First-principles data

Q: What does r²SCAN+rVV10 give for HNMe2 adsorbed on TiN(111), with a full layer of O in the places of the next N, and H on one O in three (intact molecule, surface coverage 1.08 nm^-2) (remark: an idealized termination; at best metastable, as a reacted form is lower in r2SCAN+rVV10)?
A: The shortest bond from adsorbate N to surface H is 1.31 Å, the shortest hydrogen bond (O-H···N, from the surface's H to the acceptor) is 1.31 Å and the largest change in C-N bond length on adsorption is 0.017 Å.